* OH-terminated α-cristobalite SiO2(101) with 4.9 OH nm⁻² as single silanols, reaction O-H* + SiMe4 → O-SiMe3* + CH4 (first ligand exchange), 1.63 nm² cell: r²SCAN+rVV10 (remark: this method missed its lab check on barriers) transition-state energy above the adsorbed reactants 1.80 eV, E_TS relative to the separated reactants 1.37 eV, reverse energy barrier from the product state before desorption 3.14 eV, overall E_a (max. rise from any state to a later state, incl. desorption) 1.80 eV